Calculated properties

cubic HfN [Fm-3m], under [110] uniaxial tensile stress; DFT-r2SCAN (remark: past the first instability in r2SCAN); length of the most stretched Hf–N bond at 20% tensile strain: 2.446 Å; length of the most stretched Hf–N bond at 22.5% tensile strain: 2.475 Å; length of the most stretched Hf–N bond at 25% tensile strain: 2.504 Å; length of the most stretched Hf–N bond at 27.5% tensile strain: 2.533 Å; length of the most stretched Hf–N bond at 30% tensile strain: 2.565 Å; length of the most stretched Hf–N bond at 32.5% tensile strain: 2.598 Å